Simulation summary

Compound & System & Theory & Remark & Transition-state Bader charge of the reacting W atom [e] & Transition-state Bader charge of the reacting Mo atom [e] & Transition-state Bader charge of the reacting N atom [e] \\
\hline
clean (110) surface of tungsten & reaction Mo(NtBu)2(NMe2)2 → Mo(NtBu)2(NMe2)* + NMe2* (Mo(NtBu)2(NMe2)2 = bis(tert-butylimido)bis(dimethylamido)molybdenum) at a full inhibitor layer of (dimethylamino)trimethylsilane (bound by SiMe3(NMe2) → SiC5H14N* + ½ H2; 2.0 per nm²), supercell area of 1.48 nm² & r2SCAN+rVV10 & an unconfirmed saddle; the inhibitors move aside, over an unknown barrier & 0.20 & 2.06 & -1.15 \\